Computed values

[HISS] C on Si's site with added H near the interface of nitrided SiO2 on the polar faces of 4H-SiC, 0.7 Å into the 4H-SiC from interface 1, the Si face, (0001), of 4H-SiC against nitrided SiO2 (remark: one site in one model; shallow levels aren't counted; the passivant doesn't stay bonded at the defect): lowest-formation-energy charge state with the Fermi level at the valence band edge of 4H-SiC = 1 e, thermodynamically stable charge state with the Fermi level at the 4H-SiC CBM = -1 e
[ωB97X-D3(BJ)] product complex of the gas-phase protolysis Nb(N(CH3)2)5 + CH3CH(CH3)OH → Nb(CH3CH(CH3)O)(N(CH3)2)4 + HN(CH3)2, singlet: d(H–N) for the bond formed by the reaction = 1.02 angstrom, Mayer bond order of the H–N bond formed in the reaction = 0.92
[transition-state theory with Eckart tunneling on ωB97M-V//ωB97X-D3(BJ)] gas-phase reaction HfCp2Cl2 + cyclo[OSiH2OSiH2OSiH2] → Hf(OSiH2OSiH2OSiH2(cyclo[CHCHCHCHCH]))CpCl2, second reactant: a molecular model of a siloxane ring of three Si; surface modeled: silica (remark: not checked against measurements; another of the model's groups binds in the highest saddle, which may lie too low): log10 P_rxn (per collision, T = 100 °C, high-pressure limit) = -28.1, log10 P_rxn (per collision, T = 200 °C, high-pressure limit) = -23.6, log10 P_rxn (per collision, T = 300 °C, high-pressure limit) = -20.6, log10 P_rxn (per collision, T = 400 °C, high-pressure limit) = -18.5
[LAK on r2SCAN geometries] non-crystalline In-Zn oxide of metal composition In:Zn = 1:1, In atom (bonded to 5 O; 2.66 Å from the defect) at an O vacancy (charge +2; the missing O was bonded to 4 In; nearest metals In at 1.7 Å, In at 2.5 Å, In at 2.7 Å, In at 2.7 Å and Zn at 3.5 Å) (remark: such values missed their lab check, which had only other elements; a learned potential made the glass; the structure isn't a minimum in HSE06; the sign means little, as η is near 1): ¹¹⁵In quadrupolar coupling constant C_Q = -203 MHz
[r²SCAN] amorphous-phase InGaZnO4, O atom (bonded to 1 In, 1 Ga and 1 Zn; 2.53 Å from the defect) at an O vacancy holding one H (charge -1; as H on metal; the missing O was bonded to 1 In and 2 Ga; nearest metals Ga at 1.7 Å, Ga at 1.8 Å, In at 2.4 Å, Zn at 2.8 Å and Zn at 3.2 Å) (remark: not checked against measurements; a learned potential made the glass; metals trap two of the electrons, and in HSE06 such forms are almost never as stable as charge +1; without the cell's charged background, about 0.2 eV higher per unit of positive charge; with the core hole its sign may differ): initial-state O 1s binding energy relative to the average for oxygen in the defect-free film = -0.65 eV, initial-state O 1s core-level binding energy shift relative to the same atom in the defect-free structure = 0.08 eV
[HSE06-D3(BJ)//r2SCAN+rVV10] LaF3(0001), ligand transfer F* + BCl3 → Cl* + BFCl2, which hands Cl to a top La atom (originally bonded to 9 F; already with 2 Cl in place of as many F), 1.33 nm² cell (remark: r2SCAN+rVV10 missed its lab check on barriers; other bonds change too; the saddle may be that of another motion): activation barrier relative to the adsorbed state = 0.26 eV, ETS − E_separated reactants = -1.08 eV, energy barrier of the back reaction from the adsorbed products = 0.20 eV
[rev-vdW-DF2] bare Ta(110), ordered monolayer of the sulfonic acid C6H6O3S (R-SO3H → RSO3* + ½ H2, R = phenyl), 3.72 molecules per nm², 2 per cell (remark: this kind of calculation missed its lab check; a ring has leant over, and binds through its carbons): ML thickness (top atom of uncoated substrate to top atom of film, leaving out H) = 4.9 angstrom
[r²SCAN] wurtzite GaN (space group P6_3mc), defect pair of a Ga vacancy defect and substitutional Al on the Ga site (Vac_{Ga}–Al_{Ga}), charge -3, C1 symmetry, local vibrational mode: the 3rd highest of 5 found about its light atoms, in a phonon gap (remark: its lab check passed, but had no case like this): ν_harm(¹⁵N) − ν_harm(¹⁴N) for substitution of one N at a distance of 1.79 Å from the defect Al = -5.0 1/cm
[RPBE on rescaled r2SCAN geometries] TiN (space group Fm-3m), free-standing 5.08 nm thick (100) film, 24 atomic layers, 300 K, current along [001] (remark: not checked against measurements): conductance per unit width in the ballistic limit (Fermi energy shifted by -0.2 eV) = 66.1 G₀/nm, conductance per unit width in the ballistic limit (Fermi energy shifted by -0.1 eV) = 69.1 G₀/nm, conductance per unit width in the ballistic limit (Fermi energy shifted by +0.1 eV) = 73.4 G₀/nm, conductance per unit width in the ballistic limit (Fermi energy shifted by +0.2 eV) = 76.4 G₀/nm
[HSE06 ΔSCF on r2SCAN+rVV10 geometries] clean (010) surface of β-Ga2O3, C atom (bonded to H, N and C; one of 2 alike) of intact adsorbed pyridine, coverage 0.73 per nm² (remark: its lab check passed, but had no case like this; the surface is metastable, as it has a lower form): C 1s core-level binding energy (CLBE, from the surface's pre-adsorption vacuum level, aligned to one measured peak) = 292.27 eV
[r2SCAN-D4/SMD//B3LYP-D4] the aqueous cleavage of the Ge-Ge bond of GeH(GeH3)2-GeH3 (a cluster model of germanium) by acid hydrolysis with H3O⁺, 3 further explicit waters, etchant at 1 mol/L, dissociative path (remark: this method missed its lab check; no saddle was found, so a constrained structure stands in for it): ΔG_TS2 relative to the free reactants (Ge-O bond forming, T = 25 °C) = 148.0 kJ/mol
[RPBE//r2SCAN+rVV10] amorphous form of HfOF2, reaction Hf(C2H5)* + F* + Zn(C2H5)2(g) → Hf(C2H5)2* + ZnF(C2H5)(g) at a top Hf atom (originally bonded to 6 F), 1.39 nm² cell (remark: not checked against measurements; a state may be metastable; one site of one small amorphous model): ΔE_uptake of the ligand = 1.93 eV
[RPBE] Fe5/Pt(111), unreacted with the surface (remark: the same calculation in r2SCAN+rVV10 missed its lab check): heaped or upright minus flat-lying energy difference = 0.60 eV
[HSE06 (partly with r2SCAN force constants) + T-matrix and Boltzmann transport] wurtzite AlN, Au interstitial (Au_{i}), charge +1, no free-carrier scattering, 1e20 defects/cm³, averaged over directions (remark: the same calculation in r2SCAN missed its lab check on dopants that give free carriers; the defect's scattering is probably a little low; rough, as an atom is too loosely held to be harmonic): lattice thermal conductivity κL at 200 K = 101 W m-1 K-1, lattice thermal conductivity κL at 400 K = 74.9 W m-1 K-1, lattice thermal conductivity κL at 600 K = 59.3 W m-1 K-1
[LC-ωPBE-D3(BJ)/SMD//B3LYP-D4] cleavage of the Si–N bond of the silicon nitride cluster model Si(NH2)2(OH)-NHSiH3 by HF in aqueous solution, 2 further explicit waters, etchant at 1 mol/L, associative path (remark: this method missed its lab check; probably overstates the barrier, as another protonated group would leave first; a deeper minimum may come first, from which it would be higher; ωB97M-V's Si-N barriers are far below those from measured etch rates): ΔG‡ at 25 °C (maximum rise in G from the reactants or any prior minimum) = 49.7 kJ/mol, log10(k_Eyring/s⁻¹) per bond at 25 °C with 1 mol/L etchant = 4.1
[HSE06 ΔSCF on r2SCAN+rVV10 geometries] hydroxylated α-cristobalite SiO2(101) (single silanols, 4.9 OH/nm²), S atom (in C8H19MoN2S; bonded to H and Mo; accepting an H bond from O) of the adsorbed product of the step O-Mo(NtBu)2(NMe2)* + H2S → O-Mo(NtBu)2(SH)* + HNMe2 (earlier: Mo(NtBu)2(NMe2)2 binds at O-H and loses NMe2 as HNMe2), coverage 0.61 per nm² (remark: its lab check passed, but had no case like this; the product may have lower forms): S 2p3/2 core-level binding energy (CLBE, from the surface's pre-adsorption vacuum level, aligned to one measured peak) = 168.19 eV